| Crystal | Symmetry | System | Functional | Remark | Work function φ [eV] |
|---|---|---|---|---|---|
| PdZn₃ | Pm3̄m, no. 221 | (111)-oriented surface, slab thickness = 6.6 Å | LDA | - | 4.98 |
| TiTaNbRu₃ | P4mm, no. 99 | (110)-oriented surface, slab thickness = 6.5 Å | r2SCAN+SOC | - | 4.55 |
| Ba₃Mg₂Zn | P4/mmm, no. 123 | (110)-oriented surface, slab thickness = 11.6 Å | vdW-DF2 | - | 2.90 |
| Ca₃Mg₃In₂Ga | - | thin film exposing the (101̄0) face, slab thickness of about 14 Å, surface indexed in the ordered cell | HISS | doubtful | 3.23 |